crystal, space group, system, functional, remark, result
rhombohedral BiTiCa2Se6, "R-3, rhombohedral", -, r2SCAN-L, "doubtful: the average over energy may be far from the value at the Fermi level itself, and can even change the other way", electronic DOS in a window of about ±0.2 eV centered on the Fermi energy 0.652 states/eV per atom
VTi2Si2C5, P3m1, -, r²SCAN, -, electronic DOS in a window of about ±0.2 eV centered on the Fermi energy 0.370 states/eV per atom; electron spin polarization in an energy window around E_F 57.75 %; modulus of rigidity (Hill average) 72.70 GPa; modulus of elasticity (Hill average) 193.5 GPa; C11 340.3 GPa; C12 125.8 GPa
tetragonal CuPt12Re3, "P4/mmm, tetragonal", -, rev-vdW-DF2, -, electronic DOS in a window of about ±0.4 eV centered on the Fermi energy 1.163 states/eV per atom
tetragonal ordered CdGe0.5Si0.5N2, "I-42m, tetragonal", "(001) biaxial strain, ε = -1.5%", r²SCAN, -, volume per atom 12.2 Å3/atom
hexagonal Ga3Ni2Ti3, "P-62m, hexagonal", -, MS1, -, electronic DOS in a window of about ±0.2 eV centered on the Fermi energy 0.669 states/eV per atom
Nb (niobium metal), -, under +5.4% shear between [110] and [001], vdW-DF-C09, "doubtful: differences from other cells or methods may come from unequal k-meshes, smearings or other settings", elastic strain energy 2.518 meV atom⁻¹; shearing stress (τ) 1.083 GPa
L12 Pd3V, -, "(001) biaxial strain, ε = +0.5%", PBEsol+DMFT, -, computed band gap 0.00 eV
YPdSb2, P4/nmm, -, GGA-PBEsol, -, C33 111.9 GPa; C44 36.28 GPa; highest zone-center phonon frequency of the computed cell 178.9 cm⁻¹; VRH Poisson's ratio 0.321; longitudinal wave velocity of the polycrystalline aggregate 3.842 km/s; transverse wave speed c_T in a polycrystalline solid 1.975 km/s
tetragonal NbPb2O4, "I4/mmm, tetragonal", -, BEEF-vdW, -, volume per atom 15.7 Å3/atom
rhombohedral Sn2Ge5Te7, "R-3m, rhombohedral", uniaxial strain ε = +2% along [0001], HSE, doubtful: the gap is so narrow that the bands may be crossed or inverted, computed direct band gap 0.351 eV
monoclinic ordered Mg0.5Hg0.25Zn0.25S, "Cm, monoclinic", "(010) biaxial strain, ε = +1.5%", HSE, -, computed direct band gap 2.297 eV; median energy of optical transitions 7.390 eV; elastic strain energy 3.255 meV atom⁻¹; direction-averaged in-plane stress σ_ip (positive for tension) 1.592 GPa
SnPb7Se4Te4, Pm, -2.4% biaxial strain in the (010) plane, r2SCAN+rVV10, -, volume per atom 30.4 Å3/atom
hexagonal ScP (scandium phosphide), "P-6m2, hexagonal", uniaxial strain ε = -3% along [11-20], HSE, -, electronic DOS in a window of about ±0.2 eV centered on the Fermi energy 0.046 states/eV per atom
orthorhombic GaCrMgO4, "Imma, orthorhombic", -, GGA-PBEsol, not the ground state, m_e* 0.54 m0
orthorhombic PbHf, "Cmcm, orthorhombic", -, r²SCAN, -, compression modulus 96 GPa
triclinic C14H14PtO16, "P-1, triclinic", -, r2SCAN+rVV10, -, volume per atom 9.3 Å3/atom